DFT results

When monoclinic ordered Al0.5Ga0.5P [Cm, No. 8] is calculated with r2SCAN+D3(BJ) (remark: doubtful: it includes the strain energy of another functional's geometry), the formation energy is -0.62 eV per atom.
When the orthorhombic NiGe (100) surface [Pnma, No. 62] (7.9 Å thin film) is calculated with rSCAN, the density of states within about 0.2 eV of the Fermi level is 0.507 states/eV per atom.